Computed values

[RPBE on r2SCAN geometries] substitutional Al on the Ni site in amorphous Ni50Zr50, mean over sites (remark: not checked against measurements; a learned potential made the glass; only 2 sites gave a value; sites were chosen for an easy hop of the host's atom): barrier to hop into a neighbouring Ni vacancy = 0.41 eV